Calculated properties

K$_4$Pd$_2$H$_6$BrCl [Imm2, #44] by TM (remark: doubtful: it includes the strain energy of another functional's geometry) → enthalpy of mixing ΔH$_{mix}$ from the Amm2 end members K$_2$PdH$_3$Cl and K$_2$PdH$_3$Br 0.607 meV per atom